## C4H5F3O3 in No. 2, at 6 GPa
r2SCAN+D3(BJ)-ATM+SOC results
remark: doubtful
effective mass of electrons: 4.41 m0

## Pt1 S4 Sn1 in No. 156, -1% biaxial strain in the (0001) plane
r2SCAN+rVV10 results
effective mass of electrons: 0.52 m0

## thoreaulite (Ta2SnO6)
GLLB-SC results
remark: doubtful
effective mass of electrons: 1.74 m0

## Cu1 F1 Se1 Sr1 in No. 129
GGA-PBEsol results
effective mass of electrons: 0.24 m0

## As1 Ge1 Se1 in No. 52, +2.25% biaxial strain in the (001) plane
rev-vdW-DF2 results
effective mass of electrons: 0.28 m0

## Zn3SiS2F6 in P-3m1
r2SCAN+D3(BJ) results
effective mass of electrons: 0.45 m0

## Cl1 F1 Yb1 in No. 129, at 6 GPa
TASK results
effective mass of electrons: 0.46 m0

## Li4SrAs2 in R-3m
GGA-PBEsol results
effective mass of electrons: 0.38 m0

## Ag1 Al1 Mg2 Te4 in No. 121, -1.5% biaxial strain in the (100) plane
BEEF-vdW results
effective mass of electrons: 0.15 m0

## C8H10N14O4 in No. 2
r2SCAN+D3(BJ) results
remark: doubtful
effective mass of electrons: 4.37 m0

## Br1 Hg1 in No. 139
HLE17 results
effective mass of electrons: 0.47 m0

## C22H24S2 in No. 2, at 1.5 GPa
rVV10 results
effective mass of electrons: 4.57 m0